r2SCAN meta-GGA predicts that the W-F pair (W on Mo's site and F off-centre on a vacant Mo site) in Mo (space group Im-3m) (108-site supercell, 4.58 Å apart, on lattice sites 4.46 Å apart, sharing 1 host neighbour, F beside 5 Mo) (remark: this method missed its lab check on indium's pairs in Cu and Ag; may include binding to the vacancy beside F) has a binding energy Eb (positive values indicate an attractive interaction) of 0.007 eV.